Calculated properties

Task: estimate the r2SCAN result for beryllium zinc phosphide (BeZn2P2) in P42/nmc.
Answer: epitaxial strain on silicon (001) at the optimal symmetry-conserving lattice match 0.5 %, in-plane strain for the best simple symmetry-conserving match to the silicon (001) substrate 0.5 % and in-plane strain for the best simple epitaxial match to the silicon (001) substrate 0.5 %

Q: What does r2SCAN give for lithium strontium hafnium oxide (Li2SrHfO4) in I-42m?
A: The epitaxial strain on silicon (001) at the optimal symmetry-conserving lattice match is 0.4 %, the area of the smallest cell lattice-matched to silicon (001) to within 2% is 30 Å², the in-plane strain for the best simple symmetry-conserving match to the silicon (001) substrate is 0.4 % and the in-plane strain for the best simple epitaxial match to the silicon (001) substrate is 0.4 %.